Simulation summary

FeSn2 (I4/mcm), (101) surface, 4.1 Å film by DFT (LDA) (remark: not the ground state; doubtful: it includes the strain energy of another functional's geometry) → surface energy 1.19 J/m2
trirutile-type Li$_2$TiF$_6$, (001) surface plane, d$_{slab}$ = 9.1 Å by DFT-PBE → surface energy 0.20 J/m2
BaCdSbF (P4/nmm), (100) surface plane, d$_{slab}$ = 9.3 Å by r²SCAN+D3(BJ) (remark: doubtful: it includes the strain energy of another functional's geometry) → surface energy 0.68 J/m2
In$_3$P$_2$Sb (I-4m2), (100) surface plane, d$_{slab}$ = 6.6 Å by DFT-PBE → surface energy 0.49 J/m2
wurtzite AlP (P6$_3$mc), (10-10) surface plane, d$_{slab}$ = 16.7 Å by DFT-PBE → surface energy 0.79 J/m2
InAlPSb (P3m1), (11-20) surface plane, d$_{slab}$ = 6.4 Å by DFT-PBE → surface energy 0.33 J/m2
NiBiP (Pca2$_1$), (100) surface plane, d$_{slab}$ = 12.0 Å by PET-OMat-S (machine-learned potential) → surface energy 0.32 J/m2
MgSiO$_3$ (C2/m), (100) surface plane, d$_{slab}$ = 10.3 Å by rigid-ion Morse (force field) → surface energy 1.23 J/m2
monoclinic Ga$_2$O$_3$, (100) surface plane, d$_{slab}$ = 18.2 Å by PW91 (remark: doubtful: it includes the strain energy of another functional's geometry) → surface energy 0.56 J/m2
Rb$_2$PdAgF$_6$ (I4/mmm), (100) surface plane, d$_{slab}$ = 12.2 Å by DFT-PBEsol → surface energy 0.35 J/m2
ZnPbNP (P3m1), (11-20) surface, 3.8 Å film by rVV10 (remark: doubtful: it includes the strain energy of another functional's geometry) → surface energy 0.61 J/m2
GeO2 (C2221), (110) surface, 4.4 Å film by MACE-MPA-0 (machine-learned potential) → surface energy 0.36 J/m2